{"formula": "[In(C2H3N3)2(OH)(H2O)3]²⁺(aq)", "case": "octahedral, singlet, ligand bound by 2 ring N, protonated at ring N ×2; ligand, in any protonation state: 1,2,4-triazole", "xc": "B3LYP-D4/C-PCM with no outer waters", "bond length from In to the ligand's ring N [Å]": 2.240, "bond length from In to hydroxide [Å]": 2.060, "shortest bond length from In to water [Å]": 2.269, "longest bond length from In to water [Å]": 2.291}
{"formula": "bare, unpassivated (110) GaAs", "case": "surface Ga atom (bonded to 3 As, and to O of the adsorbate; 0.5 Å below the adsorbate-free surface's top heavy atom) beside intact adsorbed H2O2, coverage 0.74 per nm²", "xc": "r2SCAN+rVV10", "remark": "at best metastable, as a reacted form is lower", "shortest bond length Ga-As [Å]": 2.43, "longest bond length Ga-As [Å]": 2.44, "bond length Ga-O (to the adsorbate) [Å]": 2.13}
{"formula": "amorphous-SiO2/β-Ga2O3(-201) stack", "case": "O atom (bonded to 1 Si at 1.59 Å and 1 Ga at 1.81 Å with an angle of 137°; 3.1 Å from the defect's centre; 1.1 Å into the amorphous SiO2 from the interface) at interstitial H (charge -1; 1.1 Å into the β-Ga2O3 from the interface) in a stack", "xc": "HSE06", "remark": "one small model of the interface; includes a wider rearrangement of the stack; a lower structure may be missing", "intrinsic-atomic-orbital (IAO) charge of O (ground state) [e]": -0.87}
{"formula": "galena (PbS)", "sg": "Fm-3m", "case": "interstitial Si", "xc": "HSE06", "remark": "a lower state may be missing; spin-orbit coupling matters here, and is left out; this method missed its lab check", "transition level above valence band (+4/+2) [eV]": 0.63, "transition level below conduction band (+4/+2) [eV]": 0.18}
{"formula": "out-diffusion of hydrogen at the (111) face of platinum", "case": "the most weakly bound atom of an adsorbed layer of 10.6 H atoms/nm² (5 per cell), with the others left on the surface, from its most stable site up to 2.15 Å deep to that on the surface, no tunneling", "xc": "RPBE + harmonic transition-state theory on rescaled rev-vdW-DF2 geometries and vibrations", "remark": "not checked against measurements", "log10 of the rate constant in s⁻¹ (200 °C)": 11.5, "log10 of the rate constant in s⁻¹ (300 °C)": 11.8, "log10 of the rate constant in s⁻¹ (400 °C)": 12.0}
{"formula": "cation-codoped polar orthorhombic ZrO2 containing Mg (6.25% of cation sites) and Mo (6.25% of cation sites)", "case": "stress-free, one quasi-random Zr28Mg2Mo2O64 cell, uniform polarization reversal through the tetragonal structure", "xc": "r2SCAN+rVV10", "remark": "this method missed its lab check; real films switch at far lower fields", "intrinsic coercive field from the path's steepest slope (forward) [MV/cm]": 6.8, "intrinsic coercive field from the path's steepest slope (backward) [MV/cm]": 6.7}
{"formula": "amorphous InGaZnO4 generated with a cooling rate of 270 K/ps", "case": "O atom (bonded to 2 In, 1 Ga and 1 Zn; 2.87 Å from the defect) at an O vacancy with one H 2.3 Å away (charge -1; as H on metal; the missing O was bonded to 2 In and 2 Zn; the metals nearest to the vacant site are Zn at 1.6 Å, In at 1.8 Å, Zn at 1.9 Å, In at 2.3 Å and Ga at 3.4 Å)", "xc": "LAK on r2SCAN geometries", "remark": "such values missed their lab check; a learned potential made the glass; it may ionize in a larger cell; metals trap two of the electrons, and in HSE06 such forms are almost never as stable as charge +1", "quadrupole coupling C_Q of ¹⁷O [MHz]": -1.62}
{"formula": "amorphous WO3", "case": "reaction W-O + H2O → W-OH + H-O of one molecule with one W-O bond, at one 1.69 Å bond picked as typical, with the attacked W bonded to 5 O, and the leaving O to 1 W", "xc": "r2SCAN+rVV10", "remark": "this method missed its lab check on reaction energies; a learned potential made the glass; its cells are open ones, with large voids; the search is unsure in glasses with a metal; the attacked bond doesn't fully break", "free energy of reaction (each gas at 1 bar, 25 °C) [eV]": 0.23, "free energy of reaction (each gas at 1 bar, 400 °C) [eV]": 0.83, "free energy of reaction (each gas at 1 bar, 900 °C) [eV]": 1.57}
{"formula": "β-Ga2O3", "case": "Fe–Al complex (Fe_{Ga}–Al_{Ga}), charge 0, spin 5/2, on the Ga site with 6 O at a mean 2.00 Å and the Ga site with 6 O at a mean 2.00 Å, about C1 symmetry, nucleus: Ga with 4 O at 1.83 to 1.86 Å, 3.3 Å from the atom with the most spin", "xc": "HSE06", "quadrupole coupling eQVzz/h of ⁶⁹Ga [MHz]": 14.6, "field-gradient asymmetry η": 0.55, "net spin on the atom (in its Voronoi cell) [electrons]": 0.005, "net s spin on the atom (in its PAW sphere) [electrons]": 0.001, "net p spin on the atom (in its PAW sphere) [electrons]": 0.003, "net d spin on the atom (in its PAW sphere) [electrons]": 0.002}
{"formula": "near-interface C_Hf in an a-HfO2/a-SiO2 stack", "case": "0.1 Å into the amorphous SiO2 from interface 2, at a site bonded to 7 O", "xc": "HISS", "remark": "one site in one model; includes a wider rearrangement of the stack; not converged with the cell's size; the same calculation in HSE06 missed its lab check", "transition level above valence band of amorphous HfO2 (0/-2) [eV]": 4.30, "transition level above valence band of amorphous HfO2 (-2/-4) [eV]": 5.39}
{"formula": "bare AlN(10-10)", "case": "I atom (bonded to Al of the surface) of reacted SiH2I2 (split into H2ISi (on Al and N) and I (on Al)), coverage 1.08 per nm²", "xc": "r2SCAN+rVV10", "remark": "other products may be lower", "bond length I-Al (to the surface) [Å]": 2.60, "height above the adsorbate-free surface's top heavy atom [Å]": 2.5}
{"formula": "sapphire (Al2O3)", "case": "vacancy–C complex (v_{O}–C_{O}), net spin 1 μB at charge -1 and 0 μB at charge -2, in a metastable form at charge -1", "xc": "r2SCAN", "remark": "such barriers missed their lab check, and real ones can be far lower", "classical capture barrier from the configuration-coordinate curves (electron capture at charge -1) [eV]": 0.53, "Marcus capture barrier (electron capture at charge -1) [eV]": 0.56, "Marcus capture barrier (hole capture at charge -2) [eV]": 1.50}
{"formula": "α-quartz SiO2", "case": "Mg–Mg complex (Mg_{Si}–Mg_{Si}), charge -1, spin 1/2, about C1 symmetry, nucleus: Mg with 4 O at 1.84 to 2.20 Å, part of the defect, 4.64 Å from the atom with the most spin", "xc": "DD-PBE0 on HSE06 geometries", "quadrupole coupling eQVzz/h of ²⁵Mg [MHz]": 13.2, "net spin on the atom (in its Voronoi cell) [electrons]": 0.000}
{"formula": "4H-SiC", "case": "P–N complex (P_{Si}–N_{C}), 4H polytype, charge 0, Cs symmetry, atom: the defect's N, with 3 Si as neighbours", "xc": "r2SCAN", "on-site force constant (stiffest axis, with all other atoms held) [eV/Å²]": 28.7, "on-site force constant (middle axis, with all other atoms held) [eV/Å²]": 28.0, "on-site force constant (softest axis, with all other atoms held) [eV/Å²]": 10.4}
{"formula": "Rh", "sg": "Fm-3m", "case": "cleavage along a (111) plane doped with Pb at Rh sites, 4.0 Pb per nm² or 1 per 4 primitive cells of the plane, neutral cell, cut between atomic planes 2.19 Å apart, with Pb on the relaxed surface after cleaving", "xc": "r2SCAN", "remark": "r2SCAN probably overstates the clean faces' magnetism", "work function (of the face with Pb) [eV]": 4.3}
{"formula": "amorphous In-Ga-Zn oxide (In:Ga:Zn = 10:1:1)", "case": "O atom (neighbours In at 2.06 Å (which has 5 O), In at 2.09 Å (6 O), In at 2.09 Å (6 O); 2.95 Å from the defect) at an O vacancy (charge 0; the missing O was bonded to 4 In; nearest metals In at 1.7 Å, In at 2.0 Å, In at 2.5 Å, In at 2.9 Å and Zn at 3.7 Å)", "xc": "r2SCAN with half a core hole", "remark": "such values missed their lab check; a learned potential made the glass", "shift of the onset of the O K-edge absorption (relative to the same atom without the defect) [eV]": -0.43, "shift of the centroid of the O K-edge absorption (relative to the same atom without the defect) [eV]": -0.11}
{"formula": "hydrogenated amorphous silicon carbide (SiC:H) with 42% H (modelled as Si40C44H60)", "case": "reaction Si-Si + H2S → Si-SH + H-Si of one molecule with one Si-Si bond, at one 2.21 Å bond picked for a low transition state, with the attacked Si bonded to 1 H, 2 C and 1 Si, and the leaving Si to 3 C and 1 Si at angles of 88°, 100° and 115° to the bond", "xc": "PBE0-D3(BJ) on r2SCAN+rVV10 geometries", "remark": "the glass is a bond-switching model", "calculated gap of the cell at Γ (before the molecule comes) [eV]": 4.32, "calculated gap of the cell at Γ (with the molecule beside it, before it reacts) [eV]": 4.34}
{"formula": "Al(CH3CH(CH2)CH3)2Cl adsorbed on Al/Cu-terminated η2-CuAl(001) (axes b < c < a)", "xc": "detailed balance with unit sticking on r2SCAN+rVV10//rev-vdW-DF2", "remark": "the same calculation in rev-vdW-DF2 missed its lab check on binding energies", "log10 of the desorption rate constant in s⁻¹ (200 °C)": -3.1, "log10 of the desorption rate constant in s⁻¹ (300 °C)": 0.7, "log10 of the desorption rate constant in s⁻¹ (400 °C)": 3.3}
{"formula": "near-interface Ga dangling bond (three N neighbours) with an extra H, HfO2 on GaN(0001)", "case": "0.7 Å into the GaN from interface 1, the Ga face, (0001), of GaN against HfO2", "xc": "HSE06", "remark": "one site in one model", "net spin moment (charge state 0) [μB]": 0.00}
{"formula": "bare, unpassivated (-111) surface of the monoclinic polymorph of HfO2", "case": "Cl atom (in Cl5W; bonded to W; Cl-W 2.34 Å) of reacted WCl6 (split into Cl5W (on Hf and O) and Cl (on Hf)), coverage 0.76 per nm²", "xc": "PBEsol ΔSCF on r2SCAN+rVV10 geometries", "remark": "its lab check passed, but had no case like this; other products may be lower; less sure, as electrons probably drifted into a level that the hole pulls down", "core-level Cl 2p3/2 binding energy (from the vacuum level of the adsorbate-free surface, calibrated to one measured line) [eV]": 203.76}
{"formula": "wurtzite-phase Al0.67Sc0.33N(0001) layer between two platinum (111) contacts held at the same potential", "case": "8 cation planes thick, ordered alloy with zigzag chains of the rarer cation, fcc Pt strained to fit the film, abrupt single-domain model, polarized from bottom to top, with one added H atom in the layer of cation plane 7 from the bottom, one per 55 Å², neutral cell", "xc": "r2SCAN+rVV10", "remark": "not checked against measurements", "formation energy of the added H (relative to H2 at 0 K, uncorrected) [eV]": 0.22, "number of electrons that the defect gives the bottom electrode's own atoms (Bader)": 0.06, "number of electrons that the defect gives the top electrode's own atoms (Bader)": 0.34, "Bader charge of the added H [e]": 0.36}
{"formula": "ZrSi2", "sg": "Cmcm", "case": "lithium impurity atoms dissolved, rich limits set by the pure elements or spontaneous vacancies, ignoring other compounds", "xc": "optB86b-vdW on r2SCAN geometries", "remark": "the same calculation in r2SCAN missed its lab check", "equilibrium activation energy of diffusion by Si vacancies, from its most stable site (Zr-rich) [eV]": 1.25, "equilibrium activation energy of diffusion by Si vacancies, from its most stable site (Si-rich) [eV]": 2.30}
{"formula": "α-AlF3(01-12), five-coordinated site", "case": "ligand transfer F* + SiCl2(CH3)2 → Cl* + SiFCl(CH3)2, which hands Cl to a top Al atom (originally bonded to 5 F), 1.92 nm² cell", "xc": "HSE06-D3(BJ)//r2SCAN+rVV10", "remark": "not checked against measurements", "energy of the most strongly bound state found (relative to the separated reactants) [eV]": -1.62}
{"formula": "SiHCH3* → SiCH3* + H* on Si/Ti-terminated Ti5Si3(0001)", "xc": "RPBE//rev-vdW-DF2", "remark": "not checked against measurements; the program warned about an electronic state", "reaction energy (each species adsorbed separately) [eV]": -0.77}